Calculated properties

crystal & case & functional & remark & result \\
\hline
interstitial hydrogen near the interface between amorphous HfO$_{2}$ and monolayer WSe$_{2}$ & 5.3 Å from interface 1 in a-HfO$_{2}$, bonded to 1 O for q = +1 and to 3 Hf for q = -1 & HSE06+D3(BJ) & one site in one model; one charge is only metastable; its depth differs with its charge; this method missed its lab check & +1/0 transition energy above the valence-band top of single-layer WSe$_{2}$ 3.27 eV; (+1/0) defect level below E$_{C}$ of 1L WSe$_{2}$ -1.52 eV; trap energy E$_{T}$ − E$_{V}$ for the +1/0 transition, with respect to the a-HfO$_{2}$ valence band 5.61 eV; CTL (+1/0) depth below the a-HfO$_{2}$ CBM -0.06 eV \\
V_O near the interface of amorphous Al$_{2}$O$_{3}$ deposited on monolayer WSe$_{2}$ & 1.7 Å into the a-Al$_{2}$O$_{3}$ from interface 1 & TASK & one site in one model; a metastable level in HSE06; the same calculation in HSE06 missed its lab check & +1/0 transition energy above the valence-band top of single-layer WSe$_{2}$ 0.39 eV \\
a W vacancy near the interface of h-BN on monolayer WSe2 & 3.2 Å into the monolayer WSe2 from interface 2, at a site bonded to 6 Se & HISS & one site in one model; one charge is only metastable; includes a wider rearrangement of the stack; the carrier is trapped on other atoms nearby; not converged with the cell's size; the same calculation in HSE06 missed its lab check & -2/-3 transition energy above the valence-band top of single-layer WSe$_{2}$ 1.97 eV \\